| Compound | Space group | Functional | Remark | Electron band mass [m_e] |
|---|---|---|---|---|
| Zn₅HgS₃Se₃ | P3m1 | r2SCAN | - | 0.15 |
| TiPtO4 | I41md | SG4 | - | 0.94 |
| barium scandium tantalum oxide (Ba₂ScTaO₆) | P4/mmm | SOGGA | - | 0.57 |
| RbBeAs | P-6m2 | mTASK | - | 0.48 |
| Ga₃PAsSb | Imm2 | MS0 | - | 0.05 |
| cesium rubidium iodide (Cs₃RbI₄) | Cmmm | PBEsol | - | 0.33 |
| lead mercury telluride (Pb₃HgTe₄) | Pm | r2SCAN | - | 0.30 |
| rubidium yttrium telluride (RbYTe₂) | P3̄m1 | r2SCAN | - | 0.57 |
| copper zinc gallium selenide (Cu₂ZnGa₂Se₅) | Cm | r²SCAN+SOC | doubtful: the gap is so narrow that the bands may be inverted | 0.07 |
| TlAgSiSe₄ | I4̄ | PBEsol | - | 0.08 |
| potassium sodium calcium bromide (KNaCa₂Br₆) | R3 | PBEsol | - | 0.34 |
| SnCdNa₂SeS₃ | P1 | r²SCAN+D3(BJ) | - | 0.31 |
| lithium copper oxide (LiCu₃O₂) | P2 | MGGAC | - | 1.13 |
| CdSn4Se5 | I4/m | vdW-DF | - | 0.21 |
| sodium thallium cadmium sulfide (NaTlCdS₂) | C2/m | HLE16 | - | 0.38 |
| Ga₃InS₄Te₂ | Cm | r2SCAN | - | 0.28 |